Computed values

Within GGA-PBEsol, CaZn3F8 (#221) (remark: doubtful: the cell and its end members may not have kept one structure) is found to have a CaF2–ZnF2 mixing energy (Fm-3m endmembers as reference) of 30.27 meV/atom.